First-principles data

compound	symmetry	case	functional	remark	top zone-centre optical mode [1/cm]
AgInS2	P-4m2	-	vdW-DF	without LO-TO splitting	263
HgSiSr	P63/mmc	uniaxial strain ε = +1.6% along [0001]	LDA	without LO-TO splitting	303